Simulation summary

* cyclo[C(O)CCH2CHCCCH2CH2]* + * → cyclo[CCCH2CH2CCCH2CH]* + O* over Ir(100): harmonic transition-state theory on rev-vdW-DF2 (remark: this method missed its lab check on barriers) log10(k_f/s⁻¹) at 200 °C -0.7, log10(k_f/s⁻¹) at 300 °C 1.8, log10(k_f/s⁻¹) at 400 °C 3.5, log10 of the site-normalized backward rate constant in s⁻¹ at unit coverages, 300 °C 2.0